[r²SCAN] AgCo3GeO8 (R-3m): formation energy = -1.17 eV/atom
[r²SCAN] bismuth titanium oxide Bi₂TiO₅ (No. 36): formation energy = -2.07 eV/atom
[r2SCAN+rVV10] holmium iron iodide Ho₇FeI₁₂ (No. 148): formation energy = -1.35 eV/atom
[r²SCAN] tungsten cobalt phosphide WCoP (No. 62): formation energy = -0.37 eV/atom
[r2SCAN+rVV10] Ta₄C₃Sb₂ (No. 164): formation energy = -0.51 eV/atom
[r²SCAN] rubidium vanadium sulfide RbV₁₂S₄ (No. 65): formation energy = -0.58 eV/atom
[HSE06+D3] barium titanium antimonide BaTiSb₂ (No. 122): formation energy = -0.50 eV/atom
[r2SCAN+D4] Bi2OS2 (P4/nmm): formation energy = -0.78 eV/atom
[r2SCAN+rVV10] CsRbSH₂Se (No. 13): formation energy = -0.90 eV/atom
[r²SCAN] NbZrHf₂RbN₅ (No. 160): formation energy = -1.53 eV/atom
[r²SCAN] ordered W₀.₅Mo₀.₅NiP₂ (No. 187): formation energy = -0.47 eV/atom
[GGA-PBEsol] Ti2ZnAl (P4/mmm): formation energy = -0.31 eV/atom